Calculated properties

With DD-r2SCANH with spin-orbit coupling, we obtain for 2H-LiTaS$_2$ a difference between the lowest direct and fundamental band gaps (E$_{dir}$ − E$_g$) in DD-r2SCANH of 0.84 eV.